Simulation summary

r²SCAN+rVV10//rev-vdW-DF2 run on CH₃CH₂CH₂CH₃ adsorbate on the N/Ti-terminated TiN(100) facet (remark: the same calculation in rev-vdW-DF2 missed its lab check) finished: adsorption energy (negative values indicate binding) = -0.53 eV, formation energy relative to CH₄(g) and H₂(g) = 1.68 eV
r²SCAN-D4//ωB97X-D3(BJ) run on gas-phase reaction HfCpCl3 + C6H5OH → Hf(OC6H5)CpCl2 + HCl, second reactant: a molecular model of a phenolic hydroxyl; surface modeled: an oxidised carbon mask, or a resist (remark: not checked against measurements) finished: enthalpy change of the reaction at 298 K = 9.8 kJ/mol
r²SCAN run on Ti₂N in P4₂/mnm, No. 136, V_N–H complex, H next to 6 Ti (remark: not checked against measurements) finished: ZPE-uncorrected E_bind(H_i–vacancy) with attraction taken as positive = 0.38 eV, interstitial H–vacancy binding energy including zero-point energy (positive = attractive) = 0.41 eV
CCSD(T)//ωB97X-D3(BJ) run on the gas-phase protolysis SiH(CH3)3 + HI → SiI(CH3)3 + H2 finished: enthalpy change of the reaction at 298 K = -87.5 kJ/mol
r²SCAN+rVV10 run on amorphous Si₃N₄ with surface densities of 4.3 NH₂ and 4.3 NH per nm², reaction [C2H3O2]* + Hf(OtBu)4 → OtBu* + [C2H3O2]Hf(OtBu)3 (Hf(OtBu)4 = tetrakis(tert-butoxo)hafnium) at a full inhibitor layer of acetic acid (bound by AcOH + NH2* → C2H3O2* + NH3; 4.3 per nm²), less one molecule per cell,, 1.16 nm² cell (remark: not checked against measurements; an unconfirmed saddle; crowded by its periodic images; its edge-sharing tetrahedra may be unusually reactive; one patch of a glass that a learned potential made; the slab has a lower form) finished: reaction barrier from the adsorbed state = 3.22 eV
r²SCAN+rVV10 run on free-standing ZrO₂ slab (parent phase: monoclinic P21/c, orientation: (011), cation layers: 8), with 3 NH3 taken up on each face per 38 Å² cell (remark: not checked against measurements) finished: avg. cation Bader charge, cation layer no. 1 from surface, avg. of both faces = 2.65 e, avg. cation Bader charge, cation layer no. 2 from surface, avg. of both faces = 2.67 e, avg. cation Bader charge, cation layer no. 3 from surface, avg. of both faces = 2.67 e, avg. cation Bader charge, cation layer no. 4 from surface, avg. of both faces = 2.67 e
r²SCAN+rVV10 run on a-HfO₂ (initially 6.7 OH/nm²) with 3.3 OH/nm² replaced by Cl, removal of one surface atom as HfCl4(g), 1.20 nm² cell (remark: not checked against measurements; a rebuilt layer, which a real surface needn't reach; an upper bound; one patch of a glass that a learned potential made) finished: energy cost of removal at the easiest site found, with any ligands abstracted from the surface = 7.55 eV
RPBE on r²SCAN+rVV10 geometries run on one Ta atom on free-standing monolayer h-BN with a V_B + 3 O complex (single B vacancy, 3 rim atoms replaced by O) (remark: not checked against measurements; a trap on the path costs more to leave; assumes that the spin changes freely) finished: energy barrier for passing through the monolayer from the landing site = 0.67 eV
r²SCAN+rVV10//rev-vdW-DF2 run on MoCl₅* + Al* -> MoCl₄* + AlCl* on Mo (110) (remark: this method puts whole depositions too far uphill) finished: surface reaction energy ΔE, each adsorbate in its own cell = -0.97 eV
r²SCAN+rVV10 run on Pd_4 cluster on α-cristobalite SiO₂(101) with 4.9 single silanols per nm², lowest heaped or upright form (remark: may include a change of the surface itself) finished: closest Pd···Pd contact within the cluster = 2.50 Å, d_min(O_surf) = 2.32 Å, Q_Bader of the cluster = 0.06 e, net Hirshfeld spin moment of the cluster = 2.0 μB, adhesion energy of the cluster to the support, without cluster relaxation energy (positive = attractive) = 1.74 eV
B2GP-PLYP-D3(BJ)//ωB97X-D3(BJ) run on the gas-phase dissociation GaH2(OtBu) → GaH2 + OtBu (remark: not checked against measurements) finished: ΔE_diss(0 K) = 4.19 eV
r²SCAN run on amorphous InGaZnO₄ quenched at 270 K/ps, O atom (bonded to 1 Ga and 2 Zn at 1.78 to 1.92 Å), defect-free, quenched sample 1 (remark: such values missed their lab check; a learned potential made the glass) finished: ¹⁷O quadrupole coupling constant (C_Q) = -4.95 MHz, asymmetry parameter of the nuclear quadrupole interaction = 0.88
transition-state theory on r²SCAN+rVV10 run on OSG (SiCOH) with two methyl groups per three Si atoms (modeled as Si₂₇C₁₈O₄₅H₅₄), reaction Si-O + H2O → Si-OH + H-O of one molecule with one Si-O bond, at one 1.62 Å bond picked as typical, with the attacked Si bonded to 3 O and 1 C, and the leaving O to 2 Si at an angle of 150° to the bond (remark: not checked against measurements; the glass is a bond-switching model; rough, as the saddle's unstable mode wasn't resolved; no tunnelling or back reaction) finished: log10 of the pre-exponential factor in s⁻¹ at 25 °C, including the zero-point contribution = 13.1, log10 of the first-order rate constant in s⁻¹ at 400 °C for a molecule adjacent to the bond = -1.3, base-10 logarithm of the per-bond reaction rate in s⁻¹ under equilibrium with the gas phase (p = 1 bar, T = 400 °C) = -6.4, log10 of the pre-exponential factor in s⁻¹ at 400 °C, including the zero-point contribution = 12.3, log10 of the first-order rate constant in s⁻¹ at 900 °C for a molecule adjacent to the bond = 4.2, base-10 logarithm of the per-bond reaction rate in s⁻¹ under equilibrium with the gas phase (p = 1 bar, T = 900 °C) = -1.5
r²SCAN-D4//ωB97X-D3(BJ) run on post-reactive complex in the gas-phase abstraction reaction of H atoms with AlF₃ to give AlF₂ and HF, doublet (remark: not checked against measurements) finished: enthalpy at 298 K with respect to the infinitely separated reactants = 31.8 kJ/mol
r²SCAN run on amorphous ternary oxide containing indium and gallium in a mole ratio of 1 to 2, O atom (neighbours Ga at 1.89 Å (which has 3 O), In at 2.12 Å (5 O), In at 2.31 Å (5 O), In at 2.38 Å (6 O); 3.38 Å from the defect) at an O vacancy (charge +1; the missing O was bonded to 3 Ga; nearest metals Ga at 1.8 Å, Ga at 2.0 Å, Ga at 2.2 Å, In at 3.3 Å and Ga at 3.4 Å) (remark: not checked against measurements; a learned potential made the glass; this form is never the stable one in HSE06) finished: isotropic hyperfine interaction constant of the ¹⁷O nucleus = -52.9 MHz, principal ¹⁷O hyperfine coupling constant of smallest magnitude = -37.9 MHz, ¹⁷O hyperfine coupling Ayy (intermediate-magnitude principal value) = -38.2 MHz, largest-magnitude ¹⁷O A-tensor principal component = -82.6 MHz
HSE06 (relaxed in HSE06) run on O-vacancy defect in an a-In-Zn-O film composition of In:Zn = 1:1 (atomic), 162-atom sample no. 2 (remark: a learned potential made the glass; not checked against measurements) finished: macroscopic migration barrier, highest saddle on the easiest long-range path minus deepest-site energy, q = +2 = 1.27 eV
rev-vdW-DF2//r²SCAN+rVV10 run on otherwise clean GaN(10-10), strained by +3.0% in its plane, reaction CH3* + H* → CH4(g) (recombinative desorption) at two bonded surface atoms (Ga-CH3 and N-H), 1.40 nm² cell (remark: not checked against measurements) finished: reaction energy to the separated products = 1.44 eV, E_rxn, adsorbed final state, no desorption = 1.25 eV, E_des (product) = 0.18 eV
PBE0-D3(BJ)//ωB97X-D3(BJ) run on the gas-phase dissociative electron attachment e⁻ + Al(EtCp) → Al⁻ + EtCp (remark: not checked against measurements) finished: thermochemical reaction threshold ΔE(0 K) = 3.38 eV
B2GP-PLYP-D3(BJ)//ωB97X-D3(BJ) run on gas-phase dissociative electron attachment e⁻ + HfCl4(NMe3) → HfCl4⁻ + NMe3 (remark: not checked against measurements) finished: thermochemical reaction threshold ΔE(0 K) = 0.12 eV
LC-ωPBE-D3(BJ)/SMD//B3LYP-D4 run on hydrolysis of the Zr–O bond in the ZrO₂ cluster model Zr(OH)₂F-OZr(OH)₃ by H2O in aqueous solution, 3 further explicit waters, in pure water, hydrolysis (remark: this method missed its lab check; the change with temperature is unreliable; the metal has fewer neighbors than in many solids, so may react far more easily than its film; the metal may hold too few waters; ωB97M-V's barriers on metals are below measured ones; forms with a further bridge, which can be much lower, were left out) finished: decadic logarithm of the Eyring–Polanyi rate per bond in s⁻¹ at 80 °C in neat water = 4.6, decadic logarithm of the Eyring–Polanyi rate per bond in s⁻¹ at 160 °C in neat water = 5.9
CCSD(T)//PBE0-D3(BJ) run on the gas-phase reaction AlCl2Br → AlClBr + Cl (remark: not checked against measurements) finished: bond dissociation enthalpy, ΔH_298 = 476.3 kJ/mol
LAK on r²SCAN geometries run on amorphous ternary oxide containing gallium and zinc in a mole ratio of 1 to 2, O atom (bonded to 2 Ga and 2 Zn; 2.52 Å from the defect) at an O vacancy holding one H (charge -1; as H on metal; the missing O was bonded to 1 Ga and 3 Zn; nearest metals Zn at 1.5 Å, Zn at 1.6 Å, Zn at 1.8 Å, Zn at 2.0 Å and Zn at 3.3 Å) (remark: such values missed their lab check; a learned potential made the glass; metals trap two of the electrons, and in HSE06 such forms are almost never as stable as charge +1) finished: ¹⁷O quadrupole coupling constant (C_Q) = -2.69 MHz
HSE06 on r²SCAN+rVV10 geometries run on substitutional gadolinium at the Hf site in the 180° polarization domain wall lying on (110) in Pca2_1 Hf₀.₅Zr₀.₅O₂, with the tetragonal pattern reversed and the polar layers in register, cations ordered in planes that alternate along c, charge -1, defect at (0.5, 0.5, 0) of the non-polar parent's cell, one defect per 74 Å² of wall, wall moving with oxygen crossing the cation plane (remark: not checked against measurements; depends on the cell's width; uncorrected for its images' field, which can attract the wall) finished: domain-wall step barrier through the defect, easier direction = 0.215 eV, migration barrier for the domain-wall step through the defect, harder direction = 0.443 eV, largest overall uphill energy for the domain wall to get past the defect, easier of the two directions = 0.433 eV, largest overall uphill energy for the domain wall to get past the defect, harder of the two directions = 0.480 eV
r²SCAN+rVV10//rev-vdW-DF2 run on decomposition of surface-bound O₂ to 2 surface-bound oxygen atoms on Rh(111) already carrying 6.0 Cl per nm², 1.01 nm² cell (remark: not checked against measurements; the slab's lower magnetic state isn't used) finished: surface reaction energy ΔE, each adsorbate in its own cell = -2.21 eV